Simulation summary

According to RPBE//r2SCAN+rVV10, the ligand transfer F* + SOCl2 → Cl* + SOFCl, which hands Cl to a top Si atom (originally bonded to 3 O and 1 F) on α-cristobalite SiO2(101) with 4.9 × 10¹⁴ F atoms per cm² (in-plane supercell area: 1.63 nm2) (remark: not checked against measurements) has a ΔE_ads before reaction (negative if bound) of 0.24 eV, an energy of reaction between the separated reactants and the separated products of 0.53 eV, a reaction energy from the separated reactants to the adsorbed products, before desorption of 0.65 eV and an energy change on desorption of the gaseous product of -0.12 eV.
At the r2SCAN+rVV10 level, the reaction Si3H8(g) → Si2H5* + SiH3* (dissociative adsorption) at two bonded surface atoms (bare Si and bare Si) on Si(110) surface with its remaining dangling bonds terminated by H (1.25 nm² simulation cell) (remark: not checked against measurements) shows an adsorption energy of the reactant before it reacts (negative values mean binding) of -0.62 eV and a reaction energy with the separated reactants as the zero of energy, to the product of -2.55 eV.